{"formula": "C₂HfZr", "sg": "R-3m", "xc": "optB86b-vdW", "volume [Å³ per atom]": 12.7}
{"formula": "As₃Ga₂In₄P₃", "sg": "Cm", "case": "-1% biaxial strain in the (001) plane", "xc": "DFT (PBE)", "volume [Å³ per atom]": 25.9}
{"formula": "Fe5Co2PdNi2", "sg": "P4/mmm", "xc": "vdW-DF-cx", "net magnetic moment [μB per atom]": 1.87}
{"formula": "Al₂HfO₆Sr", "sg": "R32", "case": "at 16 GPa", "xc": "HSE06@PBE", "calculated smallest direct gap [eV]": 5.899}